## clean TiN(100), reaction [C5H7O2]* + Zr(NMe2)4 → NMe2* + [C5H7O2]Zr(NMe2)3* (Zr(NMe2)4 = tetrakis(dimethylamido)zirconium) at a full inhibitor layer of acetylacetone (enol) (bound by Hacac → C5H7O2* + ½ H2; 3.4 per nm²), less one molecule per cell,, 10 Pa gas pressure, 1.78 nm² cell
transition-state theory on optB88-vdW//r²SCAN+rVV10 results
remark: not checked against measurements; from a constrained structure, not a true saddle; the top may be a constrained point on the way into the layer; with estimated vibrations
Arrhenius activation energy of the reaction from the adsorbed state (250 °C): 1.69 eV
log10 of the rate constant of the reaction from the adsorbed state in s⁻¹ (250 °C): -8.8
log10 of the forward rate per site in s⁻¹, ignoring the reverse reaction (250 °C): -16.1

## amorphous SiO2 surface bearing 4.1 OH groups per nm², reaction O-[C3H9Si]* + TiBr4 → O-TiBr3* + [C3H9Si]Br at a full inhibitor layer of (dimethylamino)trimethylsilane (bound by SiMe3(NMe2) + H* → SiC3H9* + C2H7N; 2.8 per nm²), 10 Pa gas pressure, 1.45 nm² cell
transition-state theory on HSE06-D3(BJ)//r²SCAN+rVV10 results
remark: not checked against measurements; one patch of a glass that a learned potential made; the slab has a lower form; with estimated vibrations
Arrhenius activation energy of the reaction from the adsorbed state (400 °C): 1.97 eV
log10 of the rate constant of the reaction from the adsorbed state in s⁻¹ (400 °C): -2.6
log10 of the reverse rate constant in s⁻¹ (400 °C): 1.0
log10 of the reaction probability per collision (400 °C): -15.4